Simulation summary

Ag2YGaGeO6 (space group C2, no. 5) by DFT (PBEsol) → electron band mass 0.48 m0
Eu2NiCuAs2 (space group P-6m2) by r2SCAN meta-GGA → magnetic moment 2.3 μB/atom